Calculated properties

We ran MACE-MPA-0 (machine-learned potential) on In4AlP3Sb2 [Imm2, No. 44] (at the lattice parameters of In4AlAs3Sb2) and found that its shear modulus (Hill average) is 23.04 GPa, its Young's modulus (Hill average) is 58.29 GPa, its Poisson's ratio (Hill average) is 0.265, its longitudinal speed of sound in a polycrystal is 4.030 km/s, its transverse speed of sound in a polycrystal is 2.278 km/s and its elastic Debye temperature is 240.7 K.
When YGeTaO6 [P312, No. 149] is calculated with SevenNet-l3i5 (machine-learned potential), the shear modulus (Hill average) is 67.83 GPa, the Young's modulus (Hill average) is 177.2 GPa, the elastic constant C11 is 287.4 GPa, the elastic constant C12 is 131.8 GPa, the elastic constant C13 is 100.5 GPa and the elastic constant C33 is 181.8 GPa.
We ran PET-MAD-S 1.6 (machine-learned potential) on Fr3RbBrCl3 [Amm2] and found that its shear modulus (Hill average) is 3.18 GPa, its Young's modulus (Hill average) is 8.70 GPa, its Poisson's ratio (Hill average) is 0.369, its longitudinal speed of sound in a polycrystal is 1.870 km/s, its transverse speed of sound in a polycrystal is 0.852 km/s and its elastic Debye temperature is 80.61 K.
We ran r2SCAN+D3(BJ) on C5H3At2N [Fmm2, No. 42] (at the lattice parameters of C5H3I2N) and found that its shear modulus (Hill average) is 5.90 GPa, its Young's modulus (Hill average) is 15.65 GPa and its Poisson's ratio (Hill average) is 0.326.
When Ta2VO6 [P42/mnm] is calculated with PET-OMat-S (machine-learned potential) (remark: not the ground state), the shear modulus (Hill average) is 76.15 GPa, the Young's modulus (Hill average) is 199.0 GPa, the elastic constant C11 is 228.6 GPa, the elastic constant C12 is 155.3 GPa, the elastic constant C13 is 116.6 GPa and the elastic constant C33 is 312.2 GPa.
When the Sc-Ta-Nb compound ScTaNb [P3m1, No. 156] is calculated with MACE-MPA-0 (machine-learned potential), the shear modulus (Hill average) is 42.93 GPa, the Young's modulus (Hill average) is 114.8 GPa, the elastic constant C11 is 181.0 GPa, the elastic constant C12 is 104.2 GPa, the elastic constant C13 is 71.91 GPa and the elastic constant C33 is 200.7 GPa.
We ran r²SCAN on copper thallium selenide (CuTlSe2) [P-4m2, No. 115] and found that its shear modulus (Hill average) is 18.66 GPa, its Young's modulus (Hill average) is 50.10 GPa, its elastic constant C11 is 83.08 GPa, its elastic constant C12 is 30.94 GPa, its elastic constant C13 is 46.12 GPa and its elastic constant C33 is 65.91 GPa.
When CdH12TeO9 [R3] is calculated with MACE-MPA-0 (machine-learned potential), the shear modulus (Hill average) is 15.21 GPa, the Young's modulus (Hill average) is 38.73 GPa, the elastic constant C11 is 62.25 GPa, the elastic constant C12 is 27.84 GPa, the elastic constant C13 is 10.05 GPa and the elastic constant C33 is 44.50 GPa.
When the Mn-Al-Zn compound Mn2AlZn [P4/mmm, No. 123] is calculated with HSE (remark: doubtful), the shear modulus (Hill average) is 53.93 GPa, the Young's modulus (Hill average) is 132.5 GPa, the elastic constant C11 is 133.2 GPa, the elastic constant C12 is 59.25 GPa, the elastic constant C13 is 59.07 GPa and the elastic constant C33 is 113.1 GPa.
We ran SevenNet-0 (machine-learned potential) on the Cd-Mn-Pt compound Cd5MnPt6 [Immm, No. 71] and found that its shear modulus (Hill average) is 27.13 GPa, its Young's modulus (Hill average) is 76.78 GPa, its Poisson's ratio (Hill average) is 0.415, its longitudinal speed of sound in a polycrystal is 3.586 km/s, its transverse speed of sound in a polycrystal is 1.368 km/s and its elastic Debye temperature is 179.4 K.
When MgScAlHfO6 [R3, No. 146] (at the lattice parameters of MgAlGaHfO6) is calculated with r²SCAN, the shear modulus (Hill average) is 107.3 GPa, the Young's modulus (Hill average) is 280.8 GPa, the elastic constant C11 is 425.8 GPa, the elastic constant C12 is 203.0 GPa and the elastic constant C13 is 162.8 GPa.
We ran DFT-LDA on chalcopyrite AgGaTe2 and found that its shear modulus (Hill average) is 18.88 GPa, its Young's modulus (Hill average) is 51.08 GPa, its elastic constant C11 is 75.45 GPa, its elastic constant C12 is 51.15 GPa and its elastic constant C13 is 49.76 GPa.
When the Rh-Ni-Al compound Rh4NiAl5 [P4/mmm, No. 123] is calculated with PET-OMat-S (machine-learned potential), the shear modulus (Hill average) is 84.89 GPa, the Young's modulus (Hill average) is 220.5 GPa, the elastic constant C11 is 266.5 GPa, the elastic constant C12 is 132.2 GPa, the elastic constant C13 is 148.1 GPa and the elastic constant C33 is 252.4 GPa.
We ran MACE-MPA-0 (machine-learned potential) on tin bismuth lead oxide (SnBi2PbO6) [R3, No. 146] and found that its shear modulus (Hill average) is 14.68 GPa, its Young's modulus (Hill average) is 40.86 GPa, its elastic constant C11 is 100.8 GPa, its elastic constant C12 is 74.20 GPa, its elastic constant C13 is 42.45 GPa and its elastic constant C33 is 70.39 GPa.
We ran optPBE-vdW on CO [Fm-3m, No. 225] and found that its shear modulus (Hill average) is 114.6 GPa, its Young's modulus (Hill average) is 278.4 GPa, its energy relative to the P213 structure is 2639 meV/atom, its Poisson's ratio (Hill average) is 0.215, its longitudinal speed of sound in a polycrystal is 10.46 km/s and its transverse speed of sound in a polycrystal is 6.305 km/s.
We ran GGA-PBEsol on Nb4Fe2NiPtSn4 [I-4, No. 82] and found that its shear modulus (Hill average) is 74.15 GPa, its Young's modulus (Hill average) is 194.2 GPa, its elastic constant C11 is 284.2 GPa, its elastic constant C12 is 113.1 GPa and its elastic constant C13 is 111.0 GPa.